Computed values

| Compound | Space group | System | Theory | Remark | Result |
|---|---|---|---|---|---|
| wurtzite-phase ZnO in which sulfur occupies 2.08% of the anion positions | - | fully relaxed Zn<sub>48</sub>O<sub>47</sub>S supercell | r2SCAN+rVV10 | not checked against measurements | longitudinal wave velocity along the c axis at constant electric displacement 6.48 km/s |
| bare (111) face of copper | - | reaction Hf(NMe2)4 → Hf(NMe2)3* + NMe2* (Hf(NMe2)4 = tetrakis(dimethylamido)hafnium) at a full inhibitor layer of 3-hexyne (bound by hexyne → C6H9* + ½ H2; 2.7 per nm²), less one molecule per cell,, 1.48 nm² supercell, gas pressure 10 Pa | transition-state theory on rev-vdW-DF2//r2SCAN+rVV10 | not checked against measurements; an unconfirmed saddle; the inhibitors move aside, over an unknown barrier; the product can fall back, so it assumes a further step that takes 1 s; with estimated vibrations | log₁₀ of the net reaction rate per surface site (s⁻¹) at 150 °C, side reactions ignored -27.9; log₁₀ of the net reaction rate per surface site (s⁻¹) at 250 °C, side reactions ignored -26.1; log₁₀ of the net reaction rate per surface site (s⁻¹) at 350 °C, side reactions ignored -24.8 |
| amorphous SiO<sub>2</sub> with an areal fluorine density of 4.1 atoms/nm² | - | etch step (*O)SiF3 + ClF3(g) → *OClF2 + SiF4(g) (ClF3 breaking the last Si-O back bond; once the site has reacted with 1 HF), reaction site: Si, initial bonds to F: 1.56, 1.57 and 1.57 Å, to O: 1.61 Å, bond broken: 1.61 Å, cell area: 1.45 nm² | r2SCAN+rVV10 | one patch of a glass that a learned potential made; one site of one small amorphous model; other bonds change too; the surface is metastable, as it has a lower form | zero-point vibrational energy (ZPVE) correction to the reaction energy, with reactants and products at infinite separation 0.00 eV |
| BH<sub>2</sub>N(C(CH<sub>3</sub>)(NCH<sub>3</sub>))(CH<sub>3</sub>) adsorbed on the Rh(111) surface | - | - | rev-vdW-DF2 | this method missed its lab check | adsorption energy E<sub>ads</sub> (negative = bound) -2.81 eV; ΔE<sub>form</sub> (ref. BH<sub>3</sub>(g), NH<sub>3</sub>(g), CH<sub>4</sub>(g), H<sub>2</sub>(g)) 0.28 eV |
| low-density amorphous structure of InGaZnO<sub>4</sub> at 5.53 grams per cubic centimetre | - | O atom (bonded to 3 Ga; 3.60 Å from the defect) at an O vacancy (charge +2; the missing O was bonded to 3 In and 1 Ga; nearest metals Ga at 2.1 Å, In at 2.3 Å, In at 2.6 Å, In at 2.6 Å and Ga at 3.3 Å) | LAK on r2SCAN geometries | such values missed their lab check; a learned potential made the glass; includes a lasting rearrangement of the glass | ¹⁷O QCC (C_Q) 4.24 MHz |
| Ru substitution for Si at the (131) TB of C54 TiSi<sub>2</sub> | - | one impurity atom per 0.73 nm², a being the shortest cell edge and c the longest | RPBE | not checked against measurements | Rice-Wang change in work of separation per solute atom, solute at its most stable site on either fracture surface (negative if embrittling) 0.24 eV |
| the reaction CpH* → (Cp)* + H* on Si-terminated hexagonal MoSi2(10-11) | - | - | optB88-vdW//rev-vdW-DF2 | not checked against measurements | ΔE<sub>r</sub> (each adsorbed species calculated separately) 0.26 eV |
| adsorbate-free Co (0001) facet | - | surface Co atom (bonded to H and 9 Co; level with the adsorbate-free surface's top heavy atom; one of 2 alike) beside reacted SiHCl3 (split into Cl2Si (on Co), H (on Co) and Cl (on Co)), adsorbate coverage of 1.19 per nm² | PBEsol ΔSCF on r2SCAN+rVV10 geometries | its lab check passed, but had no case like this; other products may be lower; about the mean of a spin-split line | E<sub>B</sub>(Co 2p3/2) − E<sub>B</sub>(substrate Co 2p3/2) -0.17 eV |
| gaseous TiF4(PMe3) | - | name: tetrafluoro(trimethylphosphine)titanium | B2GP-PLYP-D3(BJ)//ωB97X-D3(BJ) | not checked against measurements | vertical ionization potential 9.65 eV; adiabatic ionisation energy (cation relaxes to weakly associated fragments) 8.18 eV; vertical electron affinity 0.24 eV; adiabatic electron affinity 1.13 eV; negative-ion vertical detachment energy 1.92 eV |
| gaseous InH3(PMe3) | - | name: trihydrido(trimethylphosphine)indium | binary-encounter-Bethe (BEB) theory on Hartree-Fock orbitals with an ωB97M-V threshold | not checked against measurements | rate coefficient for ionization by electron impact (Maxwell–Boltzmann distribution, k_BT_e = 2 eV) 6.7e-16 m³/s; rate coefficient for ionization by electron impact (Maxwell–Boltzmann distribution, k_BT_e = 3 eV) 4.6e-15 m³/s; rate coefficient for ionization by electron impact (Maxwell–Boltzmann distribution, k_BT_e = 5 eV) 2.7e-14 m³/s; rate coefficient for ionization by electron impact (Maxwell–Boltzmann distribution, k_BT_e = 10 eV) 1.3e-13 m³/s |
| Cl-covered Si(001)-2×1 with rebonded SB steps | - | reaction PH3(g) + Cl* → PH2* + HCl(g) (exchange with a surface group; the two bonds swap partners) at a surface Si atom that is rebonded to a step, 4.73 nm² cell | r2SCAN+rVV10 | - | r(P-Si), bond formed, in the product geometry 2.27 Å |
| Ir(111): SiH<sub>3</sub>OC(CH<sub>3</sub>)(CHC(CH<sub>3</sub>)(O))* -> SiH<sub>2</sub>OC(CH<sub>3</sub>)(CHC(CH<sub>3</sub>)(O))* + H* | - | - | harmonic transition-state theory on r2SCAN+rVV10//rev-vdW-DF2 | the same calculation in rev-vdW-DF2 missed its lab check on barriers; a lower, chelated state may have been missed; the barrier may be far too high, as the path may not begin at the reactant's lowest pose; it probably has a faster way to split; no saddle was found on the path; further bonds break past the saddle | log10 of the forward rate constant in s⁻¹ at 200 °C 4.8; log10 of the forward rate constant in s⁻¹ at 300 °C 6.6; log10 of the forward rate constant in s⁻¹ at 400 °C 7.8 |
| elementary step CH<sub>3</sub>C(C)CHCCH<sub>3</sub>* + O* → CH<sub>3</sub>C(C)CHCCH<sub>2</sub>* + OH* on Ru(0001) | - | - | r2SCAN+rVV10//rev-vdW-DF2 | not checked against measurements | ΔE<sub>r</sub> (each adsorbed species calculated separately) 0.51 eV |
| hafnon (HfSiO<sub>4</sub>) | - | copper dopant on a hafnium site, lowest-energy structure taken separately for each charge | HSE06 | not checked against measurements | (-/2-) defect level above the top of the valence band 1.55 eV; pressure coefficient of ε(-1/-2) − E<sub>V</sub> 17 meV/GPa; pressure coefficient of the depth of the (-1/-2) charge transition level below the conduction band edge 8 meV/GPa |
| hexagonal La<sub>2</sub>O<sub>3</sub> | #164 | palladium dopant on a lanthanum site | DD-RSH-CAM | a charge may not be stable | emission bandwidth at 300 K for hole capture by a center of charge -2 0.86 eV |
| the gas-phase dissociation InMe2(nPr)⁺ → InMe2⁺ + nPr | - | - | ωB97M-V//ωB97X-D3(BJ) | not checked against measurements | dissociation energy D_0 0.80 eV |
| F-43m InP with [Si_P] = 1.2×10²¹ cm⁻³ (6.25% of P sites) | - | regular array of uncharged dopant atoms, r2SCAN+rVV10-optimized cell of the undoped host, spin-orbit effects omitted | HSE06 on r2SCAN geometries | not checked against measurements | impurity potential seen by holes 0.25 eV from E<sub>V</sub> at a crystal momentum transfer of 0.76 Å⁻¹ (rms matrix element × V<sub>cell</sub>) 140 eV Å³ |
| near-interface N vacancy in Al<sub>2</sub>O<sub>3</sub>/Al<sub>0.25</sub>Ga<sub>0.75</sub>N(0001) | - | 6.1 Å inside Al<sub>0.25</sub>Ga<sub>0.75</sub>N from its N-polar (000-1) interface with Al<sub>2</sub>O<sub>3</sub> (interface 2), bonded to 1 Al and 3 Ga | HSE06 | one site in one model; a metastable level; this method missed its lab check | E<sub>T</sub>,vert(+3→+2) − E<sub>V</sub>(Al<sub>0.25</sub>Ga<sub>0.75</sub>N) 1.62 eV; structural relaxation energy after vertical charging, q = +3 to q = +2 1.02 eV; E<sub>T</sub>,vert(+2→+3) − E<sub>V</sub>(Al<sub>0.25</sub>Ga<sub>0.75</sub>N) -0.34 eV; structural relaxation energy after vertical charging, q = +2 to q = +3 0.94 eV; mass-weighted displacement ΔQ between charge states +3 and +2 3.7 amu^½ Å |
| MoO2F adsorbed on Mo(110) precovered with 16.9 Si per nm² | - | 1.12 nm² cell | rev-vdW-DF2 | the surface itself rearranges; the layer rearranges into a higher form than its reference, and a lower one may exist; an adsorbed state may be short-lived | minimum adsorbate–surface Mo–Si distance 2.36 Å; minimum adsorbate–surface O–Si distance 1.72 Å; intra-adsorbate Mo–F bond length 1.89 Å; longest intra-adsorbate Mo-O bond length 2.32 Å |
| gaseous SnMe3F | - | name: fluorotrimethyltin | binary-encounter-Bethe (BEB) theory on Hartree-Fock orbitals with an ωB97M-V threshold | not checked against measurements | total EI cross section (12 eV) 0.504 Å²; total EI cross section (15 eV) 1.33 Å²; total EI cross section (20 eV) 4.25 Å²; total EI cross section (30 eV) 8.56 Å²; total EI cross section (50 eV) 12.2 Å²; total EI cross section (70 eV) 13.1 Å² |
| PSG with a 1:8 P:Si atomic ratio (modeled as Si<sub>32</sub>P<sub>4</sub>O<sub>74</sub>) | - | one triplet O2 molecule | transition-state theory on rev-vdW-DF2 on r2SCAN+rVV10 geometries | not checked against measurements; the glass is a bond-switching model; the search can miss sites where the gas takes an electron or reacts; uncertain by an order of magnitude or more; a real film may be far more permeable | decadic logarithm of the gas permeability coefficient in mol/(m s Pa), low-concentration limit, 25 °C, median of 5 model cells -29.1; decadic logarithm of the gas permeability coefficient in mol/(m s Pa), low-concentration limit, 200 °C, median of 5 model cells -24.0; decadic logarithm of the gas permeability coefficient in mol/(m s Pa), low-concentration limit, 400 °C, median of 5 model cells -21.4; decadic logarithm of the gas permeability coefficient in mol/(m s Pa), low-concentration limit, 900 °C, median of 5 model cells -18.5 |
| Cl on O's site in amorphous Ga-Zn oxide (Ga:Zn = 5:1) | - | at an O site originally bonded to Ga at 1.87 Å, Ga at 1.93 Å, Ga at 1.95 Å | HISS | a learned potential made the glass; not checked against measurements; one site in one model; includes a lasting rearrangement of the glass | (+/-) defect level below the bottom of the conduction band 0.29 eV |
| t-ZrO<sub>2</sub>:Sc (P42/nmc) with 6.25% Sc on the cation sublattice and 1.56% charge-compensating V_O on the O sublattice | - | epitaxially strained to the (111) plane of the polar phase at +1% biaxial strain, in its own lowest-energy orientation, single Zr<sub>30</sub>Sc<sub>2</sub>O<sub>63</sub> SQS | r2SCAN+rVV10 | - | crystallographic density 5.884 g/cc; effective polar phonon frequency 206 cm-1 |
| non-crystalline In-Zn oxide of metal composition In:Zn = 1:3 | - | O atom (bonded to 1 In and 3 Zn; 2.95 Å from the defect) at an O vacancy holding one H (charge -1; as H on metal; the missing O was bonded to 4 Zn; nearest metals Zn at 1.3 Å, Zn at 1.7 Å, Zn at 1.7 Å, Zn at 2.8 Å and In at 3.3 Å) | r2SCAN | such values missed their lab check; a learned potential made the glass; it may ionize in a larger cell; metals trap two of the electrons, and in HSE06 such forms are almost never as stable as charge +1; includes a lasting rearrangement of the glass | ¹⁷O QCC (C_Q) -1.40 MHz; η (EFG) 0.88 |